Computed values

4-layer-thick WSe2 sheet with an AbA-BcB-CaC-AbA stacking arrangement, site order bottom to top, uppercase = anion, symmetric double-gate doping, Tel = 300 K, fixed ions, ΔV = V_vac(top) − V_vac(bottom), each extrapolated to the midplane of the outermost atoms
functional: LDA
remark: the same calculation in r2SCAN+rVV10 missed its lab check
electrostatic potential difference across the stack at a hole concentration of 3×10¹³ cm⁻²: -75.6 mV
electrostatic potential difference across the stack at a hole concentration of 1×10¹³ cm⁻²: -142.9 mV
electrostatic potential difference across the stack at a hole concentration of 0.3×10¹³ cm⁻²: -180.0 mV
built-in potential step without free carriers: -198.4 mV
electrostatic potential jump at a sheet electron density of 0.3×10¹³ cm⁻²: -178.5 mV
electrostatic potential jump at a sheet electron density of 1×10¹³ cm⁻²: -138.0 mV

3-layer WS2 with AbA CaC AbA stacking, site order bottom to top, uppercase = anion, symmetric double-gate doping, Tel = 300 K, fixed ions, ΔV = V_vac(top) − V_vac(bottom), each extrapolated to the midplane of the outermost atoms
functional: LDA
remark: the same calculation in r2SCAN+rVV10 missed its lab check
electrostatic potential difference across the stack at a hole concentration of 3×10¹³ cm⁻²: 0.0 mV
electrostatic potential difference across the stack at a hole concentration of 1×10¹³ cm⁻²: 0.0 mV
electrostatic potential difference across the stack at a hole concentration of 0.3×10¹³ cm⁻²: 0.0 mV
built-in potential step without free carriers: 0.0 mV
electrostatic potential jump at a sheet electron density of 0.3×10¹³ cm⁻²: 0.0 mV
electrostatic potential jump at a sheet electron density of 1×10¹³ cm⁻²: 0.0 mV